DFT results

Compound, Symmetry, Method, Enthalpy of mixing ΔH_mix from the P4/mmm end members Mn4Co5Ni and Mn4Co5Pd [meV atom⁻¹]
Mn8Co10NiPd, "I4/mmm, No. 139", PET-OMat-S (machine-learned potential), 7.019